{"formula": "Ga2CS", "sg": "I-42d", "case": "-3.6% biaxial strain in the (100) plane, other dimensions held", "xc": "mTASK", "computed bandgap energy [eV]": 2.46}
{"formula": "Ti2CP", "sg": "P63/mmc", "xc": "DFT-LDA", "formation energy [eV per atom]": -1.12}
{"formula": "Ba2SeH2", "sg": "P-3m1", "case": "at 2 GPa", "xc": "r²SCAN", "volume [Å^3/atom]": 26.0}
{"formula": "NbZn2Al", "sg": "P4/mmm", "xc": "SevenNet-l3i5 (machine-learned potential)", "Hill shear modulus [GPa]": 45.19, "E_VRH [GPa]": 121.2, "elastic stiffness constant C11 [GPa]": 175.5, "elastic stiffness constant C12 [GPa]": 95.06, "elastic stiffness constant C13 [GPa]": 109.8, "elastic stiffness constant C33 [GPa]": 165.0}
{"formula": "HfIr2Si2", "sg": "I4/mmm", "xc": "r²SCAN", "remark": "without LO-TO splitting", "maximum zone-center phonon frequency (no LO-TO splitting) [cm^-1]": 590}
{"formula": "BaGaGeF", "sg": "P4/nmm", "xc": "revTPSS", "DOS within ~0.2 eV of E_F [states/eV per atom]": 0.096}
{"formula": "CsCdCl2Br", "sg": "P4/mmm", "xc": "r²SCAN", "volume [Å^3/atom]": 30.7}
{"formula": "GaNbO4", "sg": "F-43m", "case": "+1.5% uniaxial strain along [110]", "xc": "LAK", "strain-induced change in total energy [meV per atom]": 0.966, "uniaxial stress (tension positive) [GPa]": 0.750}